First-principles data

crystal & case & theory & remark & result \\
\hline
amorphous Si3N4 with 4.3 NH2 and 4.3 NH per 100 Å² of surface & reaction [C2F3O2]* + Mo(CO)6 → [C2F3O2]Mo(CO)5* + CO at a full inhibitor layer of CF3COOH (bound by CF3COOH + NH2* → C2O2F3* + NH3; 3.4 per nm²), 1.16 nm² supercell, gas pressure 10 Pa & transition-state theory on ωB97M-V//r²SCAN+rVV10 & not checked against measurements; its edge-sharing tetrahedra may be unusually reactive; one patch of a glass that a learned potential made; the slab has a lower form; with estimated vibrations & log10 of the net rate per site in s⁻¹, ignoring competing reactions (150 °C) -9.8; log10 of the net rate per site in s⁻¹, ignoring competing reactions (250 °C) -7.9; log10 of the net rate per site in s⁻¹, ignoring competing reactions (350 °C) -6.6 \\
amorphous SiO2 with 4.1 OH per nm² & reaction O-[C3H9Si]* + MoOCl4 → O-MoOCl3* + [C3H9Si]Cl at a full inhibitor layer of (dimethylamino)trimethylsilane (bound by SiMe3(NMe2) + H* → SiC3H9* + C2H7N; 2.8 per nm²), less one molecule per cell,, 1.45 nm² cell, gas at 10 Pa & transition-state theory on optB88-vdW//r²SCAN+rVV10 & not checked against measurements; from a constrained structure, not a true saddle; one patch of a glass that a learned potential made; the slab has a lower form; with estimated vibrations & log10 of the net rate per site in s⁻¹, ignoring competing reactions (250 °C) -12.1; log10 of the net rate per site in s⁻¹, ignoring competing reactions (400 °C) -9.5; log10 of the net rate per site in s⁻¹, ignoring competing reactions (550 °C) -7.8 \\
clean (111) facet of Cu & reaction Hf(OiPr)4 → C12H27HfO4* + H* (by C-H scission; Hf(OiPr)4 = tetraisopropoxohafnium) at a full inhibitor layer of aniline (bound by aniline → C6H6N* + ½ H2; 5.4 per nm²), 1.48 nm² supercell, gas pressure 10 Pa & transition-state theory on rev-vdW-DF2//r²SCAN+rVV10 & not checked against measurements; a higher saddle may lie on the way; a surface atom is drawn up, over an unknown barrier; an unconfirmed saddle; assumes that the H is carried off; the inhibitors move aside, over an unknown barrier; with estimated vibrations & log10 of the net rate per site in s⁻¹, ignoring competing reactions (150 °C) -25.3; log10 of the net rate per site in s⁻¹, ignoring competing reactions (250 °C) -21.3; log10 of the net rate per site in s⁻¹, ignoring competing reactions (350 °C) -18.5 \\
a-HfO2 slab with 6.7 surface OH per nm² & reaction O-H* + HfCp2Me2 → O-Hf(C5H5)2Me* + CH4 (HfCp2Me2 = bis(cyclopentadienyl)dimethylhafnium) at a full inhibitor layer of aniline (bound by aniline + OH* → C6H6N* + H2O; 4.2 per nm²), 1.19 nm² supercell, gas pressure 10 Pa & transition-state theory on ωB97M-V//r²SCAN+rVV10 & not checked against measurements; from a constrained structure, not a true saddle; one patch of a glass that a learned potential made; the final products' energy is unknown; with estimated vibrations & log10 of the net rate per site in s⁻¹, ignoring competing reactions (150 °C) -64.3; log10 of the net rate per site in s⁻¹, ignoring competing reactions (250 °C) -52.5; log10 of the net rate per site in s⁻¹, ignoring competing reactions (350 °C) -44.5 \\
a-Al2O3 slab with 7.2 surface OH per nm² & reaction O-[C4H12NSi]* + MoO2Cl2 → O-MoOCl2(O[C4H12NSi])* at a full inhibitor layer of bis(dimethylamino)dimethylsilane (bound by SiMe2(NMe2)2 + H* → SiC4H12N* + C2H7N; 1.8 per nm²), 1.11 nm² supercell, gas pressure 10 Pa & transition-state theory on r²SCAN+rVV10 & not checked against measurements; one patch of a glass that a learned potential made; the product can fall back, so it assumes a further step that takes 1 s; the slab has a lower form; with estimated vibrations & log10 of the net rate per site in s⁻¹, ignoring competing reactions (250 °C) -7.6; log10 of the net rate per site in s⁻¹, ignoring competing reactions (400 °C) -6.1; log10 of the net rate per site in s⁻¹, ignoring competing reactions (550 °C) -7.5 \\
bare TiN(100) & reaction WCl5 → WCl4* + Cl* at a full inhibitor layer of aniline (bound by aniline → C6H6N* + ½ H2; 4.5 per nm²), less one molecule per cell,, 1.78 nm² cell, gas at 10 Pa & transition-state theory on rev-vdW-DF2//r²SCAN+rVV10 & not checked against measurements; from a constrained structure, not a true saddle; the adsorbed precursor is ionized, so this holds only at about one per cell; with estimated vibrations & log10 of the net rate per site in s⁻¹, ignoring competing reactions (250 °C) 4.1; log10 of the net rate per site in s⁻¹, ignoring competing reactions (400 °C) 4.0; log10 of the net rate per site in s⁻¹, ignoring competing reactions (550 °C) 4.0 \\
amorphous WO3 slab with a surface OH density of 4.1 per nm², modeling the native oxide on tungsten & reaction aniline → NHPh* + H* (by N-H scission), 1.46 nm² supercell, gas pressure 10 Pa & transition-state theory on rev-vdW-DF2//r²SCAN+rVV10 & this method missed its lab check on sticking probabilities; one patch of a glass that a learned potential made; the product can fall back, so it assumes a further step that takes 1 s; with estimated vibrations & log10 of the net rate per site in s⁻¹, ignoring competing reactions (150 °C) -10.7; log10 of the net rate per site in s⁻¹, ignoring competing reactions (250 °C) -11.3; log10 of the net rate per site in s⁻¹, ignoring competing reactions (350 °C) -11.7; log10 of the net rate per site in s⁻¹, ignoring competing reactions (450 °C) -12.0 \\
clean (0001) facet of Ru & reaction Hf(NMe2)4 → C8H23HfN4* + H* (by C-H scission; Hf(NMe2)4 = tetrakis(dimethylamido)hafnium) at a full inhibitor layer of aniline (bound by aniline → C6H6N* + ½ H2; 1.9 per nm²), 1.57 nm² supercell, gas pressure 10 Pa & transition-state theory on r²SCAN+rVV10 & not checked against measurements; assumes that the H is carried off; with estimated vibrations & log10 of the net rate per site in s⁻¹, ignoring competing reactions (150 °C) 3.8; log10 of the net rate per site in s⁻¹, ignoring competing reactions (250 °C) 1.9; log10 of the net rate per site in s⁻¹, ignoring competing reactions (350 °C) 0.6 \\
amorphous TiO2 with 4.1 OH per nm² & reaction O-[C3H9Si]* + Hf(NMe2)4 → O-Hf(NMe2)3* + [C3H9Si]NMe2 (Hf(NMe2)4 = tetrakis(dimethylamido)hafnium) at a full inhibitor layer of (dimethylamino)trimethylsilane (bound by SiMe3(NMe2) + H* → SiC3H9* + C2H7N; 3.4 per nm²), less one molecule per cell,, 1.46 nm² cell, gas at 10 Pa & transition-state theory on rev-vdW-DF2//r²SCAN+rVV10 & not checked against measurements; an unconfirmed saddle; one patch of a glass that a learned potential made; with estimated vibrations & log10 of the net rate per site in s⁻¹, ignoring competing reactions (150 °C) -22.2; log10 of the net rate per site in s⁻¹, ignoring competing reactions (250 °C) -19.1; log10 of the net rate per site in s⁻¹, ignoring competing reactions (350 °C) -17.0 \\
clean (110) facet of W & reaction Ru(PhEt)(Et-chd) → C16H21Ru* + H* (by C-H scission; Ru(PhEt)(Et-chd) = (1-ethyl-1,4-cyclohexadiene)(ethylbenzene)ruthenium), 1.13 nm² supercell, gas pressure 10 Pa & transition-state theory on rev-vdW-DF2//r²SCAN+rVV10 & this method missed its lab check on sticking probabilities; crowded by its periodic images; the adsorbed molecule has a nearly broken bond & log10 of the net rate per site in s⁻¹, ignoring competing reactions (150 °C) 4.2; log10 of the net rate per site in s⁻¹, ignoring competing reactions (250 °C) 4.1; log10 of the net rate per site in s⁻¹, ignoring competing reactions (350 °C) 4.1; log10 of the net rate per site in s⁻¹, ignoring competing reactions (450 °C) 4.0 \\
clean (110) facet of Mo & reaction Mo(PhEt)2 → Mo(PhEt)* + PhEt* (Mo(PhEt)2 = bis(ethylbenzene)molybdenum) at a full inhibitor layer of butanal (bound by butanal → C4H7O* + ½ H2; 5.9 per nm²), less one molecule per cell,, 1.54 nm² supercell, gas pressure 10 Pa & transition-state theory on r²SCAN+rVV10 & not checked against measurements; a structure isn't fully relaxed; from a constrained structure, not a true saddle; the final products' energy is unknown; the inhibitors move aside, over an unknown barrier; with estimated vibrations & log10 of the net rate per site in s⁻¹, ignoring competing reactions (150 °C) -89.0; log10 of the net rate per site in s⁻¹, ignoring competing reactions (250 °C) -72.2; log10 of the net rate per site in s⁻¹, ignoring competing reactions (350 °C) -60.8 \\
hydroxylated monoclinic ZrO2(-111), with 4.5 bridging OH per nm² & reaction MoCl5 → MoCl4* + Cl* at a full inhibitor layer of butanethiol (bound by BuSH + OH* → C4H9S* + H2O; 3.0 per nm²), less one molecule per cell,, 1.33 nm² cell, gas at 10 Pa & transition-state theory on rev-vdW-DF2//r²SCAN+rVV10 & not checked against measurements; from a constrained structure, not a true saddle; the product can fall back, so it assumes a further step that takes 1 s; the true top may be higher; with estimated vibrations & log10 of the net rate per site in s⁻¹, ignoring competing reactions (250 °C) -1.8; log10 of the net rate per site in s⁻¹, ignoring competing reactions (400 °C) -1.5; log10 of the net rate per site in s⁻¹, ignoring competing reactions (550 °C) -3.1 \\